gas-phase dissociation ZnCl(OPh) → Zn(OPh) + Cl | ωB97M-V//ωB97X-D3(BJ) (remark: not checked against measurements) | bond dissociation energy at 0 K 4.46 eV
bare cobalt(0001), HfCl4 adsorbed on a full inhibitor layer of 3-hexyne (bound by hexyne → C6H9* + ½ H2; 3.4 per nm²), less one molecule per cell,, A = 1.47 nm² per cell | r2SCAN+rVV10 (remark: not checked against measurements) | molecular ΔE<sub>ads</sub> (negative for binding) -0.66 eV
Ru(0001) with one hcp-bound O atom per four top-layer Ru atoms (2×2 periodicity), surface Ru atom (bonded to H and 9 Ru, and to Si of the adsorbate; 1.2 Å below the adsorbate-free surface's top heavy atom) beside reacted SiH4 (split into SiH2 (on Ru) and 2 × H (on Ru)), surface concentration Γ = 0.99 nm⁻² | r2SCAN ΔSCF on r2SCAN+rVV10 geometries (remark: its lab check passed, but had no case like this; other products may be lower) | Ru 3d5/2 core-electron binding energy (CEBE) from E<sub>F</sub> on a scale anchored to one measured line 279.71 eV | XPS chemical shift of Ru 3d5/2 from the substrate component -0.29 eV | initial-state contribution to the substrate-referenced ruthenium 3d5/2 binding-energy shift -0.38 eV | Ru 3d5/2 XPS shift due to final-state effects, measured from the substrate's own peak 0.09 eV
bare β-Si3N4(0001), surface N atom (bonded to 2 Si, and to Si of the adsorbate; 0.2 Å below the adsorbate-free surface's top heavy atom) beside reacted SiH2Cl2 (split into ClH2Si (on N and Si) and Cl (on Si)), coverage 0.67 per nm² | HSE06 ΔSCF on r2SCAN+rVV10 geometries (remark: its lab check passed, but had no case like this; the surface is metastable, as it has a lower form; other products may be lower) | N 1s BE (vs. E<sub>vac</sub> of the adsorbate-free surface, one-point calibration to experiment) 403.64 eV | XPS chemical shift of N 1s from the substrate component 0.98 eV